Simulation summary

With ωB97X-D3(BJ), we obtain for gaseous P2⁺ (doublet, cation of: diphosphorus) a P-P distance of 1.945 Å.